Formula & Symmetry & Case & Functional & Remark & Result \\
\hline
bismuth sulfide Bi$_2$S$_3$ & - & sheet, two monolayers stacked with a 180° twist, sulfur above bismuth & HSE06@PBE & - & calculated E$_g$ (direct) 1.428 eV \\
Hf$_2$S$_2$TeSe & Cm & 1/1 superlattice & r²SCAN+rVV10 & - & calculated VBM–CBM gap 0.00 eV \\
HfZrCN & P3m1 & 1 + 1 superlattice & GGA-PBE & - & mean atomic volume 12.4 Å³ per atom \\
Mn3Fe3SnGe & P3m1 & 2 + 2 superlattice & GGA-PBEsol & doubtful & magnetic moment 1.34 μ_B/atom \\
CuAu-ordered GaInP$_2$ & - & - & GGA-PBE & - & mass density 4.347 g/cc; mean NN distance 2.449 Å; lattice parameter a 4.041 Å; unit cell dimension c 5.765 Å; mean In–neighbor distance (4 nearest neighbors) 2.553 Å \\
cobalt oxide CoO$_2$ & - & sheet & r²SCAN+rVV10 & - & WF 8.10 eV \\
Ti2MoWCN & Pmm2 & 2 + 2 superlattice & PET-OMAD-S (machine-learned potential) & - & incompressibility 209 GPa \\
NbTiN2 & P-3m1 & - & MACE-MPA-0 (machine-learned potential) & - & Voigt–Reuss–Hill shear modulus 158.7 GPa; E$_{Hill}$ 410.7 GPa; elastic tensor component C$_{11}$ 569.4 GPa; elastic tensor component C$_{12}$ 204.8 GPa; elastic tensor component C$_{13}$ 207.3 GPa; elastic tensor component C$_{33}$ 611.4 GPa \\
GeZrO$_4$ & Pc & - & SevenNet-l3i5 (machine-learned potential) & - & Debye temperature from elastic constants 564.0 K \\
In$_2$IBr & Amm2 & 1/1 superlattice & GGA-PBEsol & - & mass density 5.553 g/cc; mean NN distance 3.084 Å; lattice parameter a 4.606 Å; unit cell dimension b 4.643 Å; unit cell dimension c 12.21 Å; mean I–neighbor distance (5 nearest neighbors) 3.275 Å \\
Fe$_2$Pt$_4$CuNi intermetallic & Pmma & 2/2 superlattice & PW91 & - & calculated VBM–CBM gap 0.00 eV \\
SnSSe & - & sheet & PBE+D3(BJ) & doubtful & electron affinity χ 5.03 eV \\
sinoite (Si$_2$N$_2$O) & - & - & GGA-PBE & - & directionally averaged hole effective mass (harmonic mean) 2.461 m₀ \\
Sb$_2$SeTe$_2$ & - & sheet, bilayer, parallel stacking, Se over Te & DFT-LDA & doubtful & electron affinity χ 4.11 eV \\
Hf$_3$Zr$_3$C$_2$N$_2$ & Pm & 1/1 superlattice & DFT-LDA & - & DOS near E$_F$ (about ±0.4 eV) 0.506 states/eV per atom \\
lanthanum lutetium yttrium oxide LaLuY$_2$O$_6$ & P3m1 & 1/1 superlattice & HSE06@PBE & - & calculated VBM–CBM gap 5.92 eV \\